{"formula": "ScFeSi", "case": "(100) film, about 10 Å thick (on the ordered crystal's own axes), with Ni for the outermost Fe", "xc": "r²SCAN", "total magnetic moment per atom [Bohr magnetons per atom]": 0.1}